Calculated properties

Calculations on In3Ga2AlP6 in P3m1 with GFN1-xTB (tight binding) yield an elastic constant C44 of 24.23 GPa, a Poisson's ratio (Hill average) of 0.310, a Vickers hardness (empirical estimate) of 4.586 GPa, a longitudinal speed of sound in a polycrystal of 5.244 km/s, a transverse speed of sound in a polycrystal of 2.751 km/s and an elastic Debye temperature of 317.4 K.